Calculated properties

rhombohedral AgZnF3 (R-3) / r²SCAN / m_h* (ab plane): 7.4 m0 / hole effective mass along the c axis: 3.4 m0
double perovskite NaLa2OsO6 / r²SCAN / effective mass of holes in a direction inclined at 26° to [101]: 2.8 m0 / m*_h,b: 4.5 m0 / effective mass of holes in a direction inclined at 9° to [10−1]: 7.5 m0
triclinic Li4FeVTe2O12 (P1) / r²SCAN+U / effective mass of holes in a direction inclined at 9° to [110]: 3.0 m0 / effective mass of holes in a direction inclined at 14° to [1−10]: 21 m0
orthorhombic RbHg(OCN)3 (Pnma) / r²SCAN / m*_h,b: 3.9 m0 / m_h* along a: 4.4 m0